Simulation summary

the gas-phase EI fragmentation SnH(OH)3 + e⁻ → [Sn(OH)3]⁺ + H + 2e⁻ was studied in r2SCAN-D4//ωB97X-D3(BJ) (remark: not checked against measurements), where its thermochemical threshold at 0 K equals 11.01 eV.